HSE06-D3(BJ)//r2SCAN+rVV10 run on amorphous HfO2 with 6.7 OH/nm², acetone adsorbed, 1.19 nm² cell (remark: not checked against measurements; one patch of a glass that a learned potential made) finished: molecular adsorption energy, E(surface + molecule) − E(surface) − E(molecule) = -1.08 eV
transition-state theory on r2SCAN+rVV10 run on bare W(110), reaction HfI4 → HfI4* (between the inhibitors) at a full inhibitor layer of bis(dimethylamino)dimethylsilane (bound by SiMe2(NMe2)2 → SiC4H12N* + C2H6N*; 1.3 per nm²), 1.48 nm² cell, gas at 10 Pa (remark: not checked against measurements; from a constrained structure, not a true saddle; the inhibitors move aside, over an unknown barrier; the top may be a constrained point on the way into the layer; with estimated vibrations) finished: log10(ν / s⁻¹) of the reaction out of the adsorbed state at 250 °C = 12.5, log10[k(250 °C)/s⁻¹] for the adsorbed precursor state reacting = 3.1
transition-state theory on optB88-vdW//r2SCAN+rVV10 run on bare TiN(100) surface, MoCl5 adsorbed on a full inhibitor layer of p-toluidine (bound by toluidine → C7H8N* + ½ H2; 5.6 per nm²), less one molecule per cell,, 1.78 nm² cell (remark: not checked against measurements; each molecule is taken to wait as the bound ion; the adsorbed precursor is ionized, so this holds only at about one per cell; with estimated vibrations) finished: Arrhenius Ea for molecular desorption at 400 °C = 1.21 eV, decadic logarithm of the molecular desorption rate constant in s⁻¹ at 250 °C = 5.2, decadic logarithm of the molecular desorption rate constant in s⁻¹ at 400 °C = 7.8, decadic logarithm of the molecular desorption rate constant in s⁻¹ at 550 °C = 9.4
transition-state theory on r2SCAN+rVV10 run on hydroxylated rutile SnO2(110), with 4.7 terminal OH and 4.7 bridging OH per nm², reaction Ru(tmm)(CO)3 → Ru(tmm)(CO)2* + CO (Ru(tmm)(CO)3 = tricarbonyl(trimethylenemethane)ruthenium) at a full inhibitor layer of (dimethylamino)trimethylsilane (bound by SiMe3(NMe2) + H* → SiC3H9* + C2H7N; 2.3 per nm²), 1.29 nm² cell, gas at 10 Pa (remark: not checked against measurements; from a constrained structure, not a true saddle; sensitive to the slab's thickness; with estimated vibrations) finished: log10(ν / s⁻¹) of the reaction out of the adsorbed state at 250 °C = 13.9, log10[k(250 °C)/s⁻¹] for the adsorbed precursor state reacting = -30.3
optB88-vdW//r2SCAN+rVV10 run on pristine cubic TaN(100), distorted, reaction EtOH → OEt* + H* (by O-H scission, with the H going to the surface's N; EtOH = ethanol), 1.54 nm² cell (remark: r2SCAN+rVV10 missed its lab check on barriers; a structure isn't fully relaxed; its electronic state is in doubt; the ideal slab's distortion is peculiar to this cell) finished: activation energy Ea referenced to the adsorbed state = 0.30 eV, ETS − E(separated reactants) = -0.88 eV
optB88-vdW//r2SCAN+rVV10 run on amorphous Si3N4 with 4.3 F and 4.3 NH per nm², reaction Ru(dmbd)(CO)3 → Ru(dmbd)(CO)2* + CO (Ru(dmbd)(CO)3 = tricarbonyl(2,3-dimethylbutadiene)ruthenium), 1.16 nm² cell (remark: r2SCAN+rVV10 missed its lab check on barriers; a higher saddle may lie on the way; an unconfirmed saddle; its edge-sharing tetrahedra may be unusually reactive; one patch of a glass that a learned potential made; the slab has a lower form) finished: activation energy Ea referenced to the adsorbed state = 1.71 eV, ETS − E(separated reactants) = 0.75 eV
transition-state theory on r2SCAN+rVV10 run on amorphous TiO2 with 4.1 OH per nm², carrying the product of O-H* + MoO2Br2 → O-MoO2Br* + HBr, reaction MoO2Br* + H2 → MoHO2* + HBr, 1.46 nm² cell, gas at 10 Pa (remark: not checked against measurements; one patch of a glass that a learned potential made; the precursor's own reaction is doubtful) finished: common logarithm of the net per-site reaction rate in s⁻¹ at 150 °C, competition from other reactions ignored = -11.3, common logarithm of the net per-site reaction rate in s⁻¹ at 250 °C, competition from other reactions ignored = -8.7, common logarithm of the net per-site reaction rate in s⁻¹ at 350 °C, competition from other reactions ignored = -6.9, common logarithm of the net per-site reaction rate in s⁻¹ at 450 °C, competition from other reactions ignored = -5.7
r2SCAN+rVV10 run on (0001) surface of wurtzite CoO bearing 5.7 bridging OH groups per square nanometre, representing cobalt native oxide, reaction MoO2Cl2 → MoO2Cl* + Cl* at a full inhibitor layer of butanethiol (bound by BuSH + OH* → C4H9S* + H2O; 5.7 per nm²), less one molecule per cell,, 1.40 nm² cell (remark: not checked against measurements; a product has no bond to the surface, and might desorb; a surface atom is drawn up, over an unknown barrier) finished: reaction energy with the products still adsorbed, referenced to the separated reactants = -1.06 eV
transition-state theory on rev-vdW-DF2//r2SCAN+rVV10 run on clean Cu(111), reaction [C7H5O2]* + HfCl4 → Cl* + [C7H5O2]HfCl3* at a full inhibitor layer of benzoic acid (bound by PhCOOH → C7H5O2* + ½ H2; 5.4 per nm²), 1.48 nm² cell, gas at 10 Pa (remark: not checked against measurements; a chelated product may be lower; an inhibitor lifts off the surface, over an unknown barrier; from a constrained structure, not a true saddle; includes a rearrangement of the surface; the top may be a constrained point on the way into the layer; with estimated vibrations) finished: log10 of the backward rate constant (s⁻¹) at 250 °C = -5.2
transition-state theory on HSE06-D3(BJ)//r2SCAN+rVV10 run on amorphous MoO3 with 4.1 OH/nm² (model of the native oxide on Mo), reaction [C6H6N]* + Ru(tmm)(CO)3 → [C6H6N]Ru(tmm)(CO)2* + CO (Ru(tmm)(CO)3 = tricarbonyl(trimethylenemethane)ruthenium) at a full inhibitor layer of aniline (bound by aniline + OH* → C6H6N* + H2O; 2.7 per nm²), less one molecule per cell,, 1.46 nm² cell, gas at 10 Pa (remark: not checked against measurements; a structure isn't fully relaxed; from a constrained structure, not a true saddle; one patch of a glass that a learned potential made; with estimated vibrations) finished: log10[k(250 °C)/s⁻¹] for the adsorbed precursor state reacting = -8.3
transition-state theory on HSE06-D3(BJ)//r2SCAN+rVV10 run on hydrogen-terminated 4H-SiC(0001) surface with one H bonded to each topmost Si, tricarbonyl(trimethylenemethane)ruthenium adsorbed, 0.98 nm² cell, gas at 10 Pa (remark: not checked against measurements; on the hexagonally stacked one of this polytype's two terraces) finished: log10 of the equilibrium fractional coverage by the intact molecule at 250 °C, ignoring reactions = -9.3
RPBE//r2SCAN+rVV10 run on Ru(0001), with a quarter layer of O in hcp hollows (2×2), reaction Hf(OtBu)4 → C16H35HfO4* + H* (by C-H scission, on the surface's metal atoms; Hf(OtBu)4 = tetrakis(tert-butoxo)hafnium), 1.76 nm² cell (remark: r2SCAN+rVV10 missed its lab check on barriers) finished: ETS − E(separated reactants) = 3.58 eV
transition-state theory on HSE06-D3(BJ)//r2SCAN+rVV10 run on amorphous SiO2 with 4.1 OH/nm², triisobutylaluminium adsorbed on a full inhibitor layer of (dimethylamino)trimethylsilane (bound by SiMe3(NMe2) + H* → SiC3H9* + C2H7N; 2.8 per nm²), less one molecule per cell,, 1.45 nm² cell, gas at 10 Pa (remark: not checked against measurements; one patch of a glass that a learned potential made; the slab has a lower form; with estimated vibrations) finished: log10 of the equilibrium fractional coverage by the intact molecule at 250 °C, ignoring reactions = -6.5
transition-state theory on HSE06-D3(BJ)//r2SCAN+rVV10 run on amorphous Al2O3 with 7.2 OH/nm², reaction SiMe2(NMe2)2 → SiMe2(NMe2)* + NMe2* (with one of the surface's OH pulled off it and onto the Si in the product's settled form, so that the unit has no bond to the surface; SiMe2(NMe2)2 = bis(dimethylamino)dimethylsilane), 1.11 nm² cell, gas at 10 Pa (remark: r2SCAN+rVV10 missed its lab check on sticking probabilities; a product has no bond to the surface, and might desorb; one patch of a glass that a learned potential made; other bonds change too; the product can fall back, so it assumes a further step that takes 1 s; the saddle covers only part of the step; the slab has a lower form; with estimated vibrations) finished: common logarithm of the net per-site reaction rate in s⁻¹ at 150 °C, competition from other reactions ignored = -10.2, common logarithm of the net per-site reaction rate in s⁻¹ at 250 °C, competition from other reactions ignored = -9.3, common logarithm of the net per-site reaction rate in s⁻¹ at 350 °C, competition from other reactions ignored = -8.7, common logarithm of the net per-site reaction rate in s⁻¹ at 450 °C, competition from other reactions ignored = -8.3
optB88-vdW//r2SCAN+rVV10 run on (2×1)-O/Mo(110) with 1/2 ML of O at 3-fold sites, reaction MoCl5 → MoCl4* + Cl*, 1.12 nm² cell (remark: not checked against measurements) finished: reaction energy with the products still adsorbed, referenced to the separated reactants = -3.72 eV
transition-state theory on r2SCAN+rVV10 run on bare TiC(100), reaction Ru(tmm)(CO)3 → Ru(tmm)(CO)2* + CO* (Ru(tmm)(CO)3 = tricarbonyl(trimethylenemethane)ruthenium), 1.21 nm² cell, gas at 10 Pa (remark: this method missed its lab check on sticking probabilities; a lower, reacted state exists; the product can fall back, so it assumes a further step that takes 1 s) finished: common logarithm of the net per-site reaction rate in s⁻¹ at 150 °C, competition from other reactions ignored = -4.4, common logarithm of the net per-site reaction rate in s⁻¹ at 250 °C, competition from other reactions ignored = -3.9, common logarithm of the net per-site reaction rate in s⁻¹ at 350 °C, competition from other reactions ignored = -5.7, common logarithm of the net per-site reaction rate in s⁻¹ at 450 °C, competition from other reactions ignored = -7.2
transition-state theory on ωB97M-V//r2SCAN+rVV10 run on amorphous WO3 with 4.1 OH per nm² (a model of tungsten's native oxide), HfCl4 adsorbed on a full inhibitor layer of butylphosphonic acid (bound by BuPO3H2 + OH* → PC4H10O3* + H2O; 1.4 per nm²), 1.46 nm² cell (remark: not checked against measurements; one patch of a glass that a learned potential made; the adsorbed precursor has a lower state, perhaps behind a barrier; with estimated vibrations) finished: Arrhenius Ea for molecular desorption at 250 °C = 1.18 eV, decadic logarithm of the molecular desorption rate constant in s⁻¹ at 150 °C = 3.3, decadic logarithm of the molecular desorption rate constant in s⁻¹ at 250 °C = 6.0, decadic logarithm of the molecular desorption rate constant in s⁻¹ at 350 °C = 7.9
transition-state theory on HSE06-D3(BJ)//r2SCAN+rVV10 run on hydroxylated wurtzite ZnO(0001), with 5.6 bridging OH per nm², bis(ethylcyclopentadienyl)ruthenium adsorbed on a full inhibitor layer of aniline (bound by aniline + OH* → C6H6N* + H2O; 4.9 per nm²), 1.44 nm² cell (remark: not checked against measurements; the polar slab has an unscreened field; with estimated vibrations) finished: Arrhenius Ea for molecular desorption at 250 °C = 0.69 eV, decadic logarithm of the molecular desorption rate constant in s⁻¹ at 150 °C = 9.9, decadic logarithm of the molecular desorption rate constant in s⁻¹ at 250 °C = 11.6, decadic logarithm of the molecular desorption rate constant in s⁻¹ at 350 °C = 12.6